Calculated properties

1. Si(001)-(2×1):H surface (termination intact outside the sites involved), band of the antisymmetric deformation of GeH3 bonded to Ge (2 modes per cell) at the reacting site after the step GeH4(g) → GeH3* + H* (at the two atoms of one dimer (bare Ge and bare Ge)), 2.4 nm² cell: rev-vdW-DF2 (remark: the product may have lower forms) intensity-weighted mean harmonic frequency 846 cm⁻¹
2. α-cristobalite SiO₂(101) surface with 4.9 single silanol groups per nm², band of the Si-O stretch of O bonded to Hf and Si (mixed with the Hf-O stretch of O bonded to Hf and Si; one mode per cell) at the reacting site before the step Hf-O-H* + ZrCl4 → Hf-O-ZrCl3* + HCl (earlier: HfCl4 binds at O-H and loses Cl as HCl, then H2O replaces the grafted group's Cl with OH, releasing HCl (three times)), 1.6 nm² cell: DFT (PBEsol) (remark: such values missed their lab check in r2SCAN+rVV10) harmonic frequency 1037 cm⁻¹